NbPbO3 (Pm-3m, #221); DFT-PBEsol; volume: 13.1 Å³/atom